Calculated properties

[r2SCAN-D4//ωB97X-D3(BJ)] gaseous PH2Et, name: ethylphosphine (remark: not checked against measurements): IP_ad = 8.59 eV
[r2SCAN on r2SCAN+rVV10 geometries] HfO2(-111) (monoclinic, clean surface), Cl atom (in Cl3Hf; bonded to Hf) of the adsorbed product of the step HfCl4 → HfCl3* + Cl*, coverage 0.76 per nm² (remark: the product may have lower forms): ground-state q_Bader(Cl) = -0.59 e, Bader atomic charge q(Cl) in the core-hole final state, hole charge counted = 0.12 e, extra electrons in the adsorbate's Bader volumes with the core hole relative to the ground state (overestimate of charge transfer) = 0.23
[r²SCAN] non-symmetric 33° GB on (-7 7 -2)_1/(-5 5 -6)_2 in the θ phase of CuAl2 (remark: not checked against measurements; may depend on the cell's size): E_GB = 0.52 J m-2
[r²SCAN] single hydrogen atom at an oxygen vacancy site in amorphous In-Ga-Zn oxide, cation ratio In:Ga:Zn = 2:1:3, charge +1, with H bonded to Zn at 1.76 Å, In at 1.84 Å, and 2.79 Å from the nearest O (remark: a learned potential made the glass; this method's wavenumbers just missed their lab check): highest hydrogen mode frequency, harmonic = 1638 cm^-1, H Bader charge = -0.45 e